Computed values

Calculations on silver antimony diselenide (P3m1) with DFT-r2SCAN yield an average volume per atom of 30.2 Å³/atom.

With DFT-PBEsol, we obtain for carborundum (P3m1) (uniaxially strained by +3% along [0001]) an average transverse strain of -0.243 %.